According to RPBE on r²SCAN geometries, Co impurity in OsAl (space group Pm$\bar{3}$m) (chemical-potential range limited by precipitation of the pure elements or by vacancies forming spontaneously, without other compounds as competing phases) (remark: the same calculation in r2SCAN missed its lab check; this route is in doubt) has an activation energy for Os-vacancy-mediated diffusion at equilibrium under Os-rich conditions, referenced to the most stable site of 3.93 eV, an equilibrium E$_a$ for Al-vacancy-assisted diffusion from the ground-state site, Os-rich of 6.60 eV, an equilibrium E$_a$ for Os-vacancy-assisted diffusion from the ground-state site, Al-rich of 3.21 eV and an activation energy for Al-vacancy-mediated diffusion at equilibrium under Al-rich conditions, referenced to the most stable site of 8.77 eV.